First-principles data

When Li2CO3 (C2/c) is measured, the formation enthalpy is -1215.9 kJ/mol (298 K). According to r²SCAN+D3, zabuyelite (lithium carbonate) has a ΔEf of -2.05 eV/atom. At the PET-OMat (a learned potential that was trained on PBE), at its own relaxed structure and not DFT's level, α-VIr shows a ΔEf of -0.52 eV/atom. At the vdW-DF2 level, tetragonal europium vanadate (EuVO4) in I41/amd shows a ΔEf of -3.08 eV/atom. At the PBE+D3 level, orthorhombic Ba5In4Te4S7 in Imm2 shows a ΔEf of -1.35 eV/atom. According to HSE06+D3, orthorhombic zinc monoarsenide has a ΔEf of -0.18 eV/atom. Experiment gives NbI5 (phase not stated) a formation enthalpy of -268.6 kJ/mol (298 K). At the r²SCAN+rVV10 level, triclinic niobium pentaiodide (NbI5) in P-1 shows a ΔEf of -0.53 eV/atom. Experimentally, ZnWO4 (P2/c) has a formation enthalpy of -293 kcal/mol (298 K). According to B3LYP, ZnWO4 in P2/c has a ΔEf of -2.12 eV/atom. At the PBE0 level, monoclinic trititanic acid (Ti3O5(OH)2) in C2/m shows a ΔEf of -2.61 eV/atom.